1. free-standing (100) slab of antipolar orthorhombic (Pbca) Hf0.5Zr0.5O2 with 6 cation layers, cations ordered in alternating Hf and Zr planes, 2 NH3 added to each face of the 27 Å² surface cell, Miller indices for a 10.0 × 5.2 × 5.1 Å cell: one-shot HSE06 on r²SCAN+rVV10 orbitals and geometries (remark: not checked against measurements) E_surf (mean of both faces, relative to the crystal and free NH3 at 0 K) 0.62 J/m², ΔE vs. bulk m-phase (P21/c) and free NH3 at 0 K 224.9 meV per cation, energy of the parent bulk crystal relative to the bulk monoclinic (P21/c) phase 54.8 meV per cation